Simulation summary

When GaLiS2 (Pmn21) is calculated with SOGGA, the energy relative to the I-42d order is 93.52 meV/atom. When ordered MgS0.5Te0.5 (Cm) is calculated with HSEsol (remark: doubtful: it includes the strain energy of another functional's geometry), the energy relative to the I-42d order is 41.48 meV/atom.